Computed values

formula; space group; system; functional; remark; ΔEf [eV atom⁻¹]
TaSiGe2; #115; -; PET-OMat-S (machine-learned potential); -; 0.64
GaScLaN3; #156; -; PW91; doubtful: it includes the strain energy of another functional's geometry; -1.17
Co2RuSi6; #71; -; RPBE; doubtful: it includes the strain energy of another functional's geometry; -0.32
Sn3Ge3Si4; #44; -; PBEsol; -; 0.10
In2SeS; -; sheet; r²SCAN+D3(BJ); -; -0.66
In3AsSb2; #44; -; PET-OMAD-S (machine-learned potential); -; -0.11
AgLaO3; #221; -; LAK; doubtful: it includes the strain energy of another functional's geometry; -1.76
As4O4SeTe; #12; -; PBE+D3(BJ); -; -0.52
ReMoP2Br2; #187; -; PET-OMat-S (machine-learned potential); doubtful: it includes the strain energy of another functional's geometry; 0.02
FeCo; #25; -; AM05; doubtful: it includes the strain energy of another functional's geometry; 0.02
HfZr3C2Ge2; Cmm2; -; PBE; -; -0.14
Ba3TaTi2O9; P4/mmm; -; PBEsol; -; -3.22